Computed values

| compound | space group | functional | median photon energy hν for optical transitions [eV] |
|---|---|---|---|
| InGa4AlP6 | Pmm2 | PBEsol | 4.328 |
| Bi1 Cl6 Mg1 Rb1 | P312, #149 | HSE06+BSE | 7.418 |